{"compound": "α-quartz SiO2(0001) with 9.7 F per nm²", "system": "etch step (*O)2SiF2 + H(g) → (*O)SiHF2 + *O• (H• breaking the Si-O back bond, from the Si side), 1.44 nm² cell", "method": "HSE06-D3(BJ)//r2SCAN+rVV10 with a ωB97M-V cluster correction", "remark": "not checked against measurements", "adsorption energy before reaction (negative if bound) [eV]": 0.02, "reaction energy (from the separated reactants to the product) [eV]": 1.94}